Ni38 O40 Te1 (Cm)
functional: r2SCAN+U
maximum atomic magnetic moment μ_max: 1.66 μ_B
magnetic polarization J: 0.00 T
energy advantage of parallel spin alignment over the best alternative arrangement: -99 meV per magnetic atom